Computed values

Compound & Case & Functional & Vertical offset of O above the highest atoms of the clean substrate [Å] & Distance from the oxygen atom to its nearest titanium neighbor [Å] & Distance from the oxygen atom to its nearest silicon neighbor [Å] & Distance from O to its nearest O neighbor in the adlayer [Å] & Bader charge on O [e] \\
\hline
subsurface O_i beneath Si/Ti-terminated TiSi(210) & axes b < c < a, the most weakly bound atom of an adsorbed layer of 10.3 O atoms/nm² (10 per cell), with the others left on the surface, most stable site 2.15 to 4.3 Å deep & rev-vdW-DF2 & -4.06 & 2.01 & 2.29 & 4.88 & -1.32 \\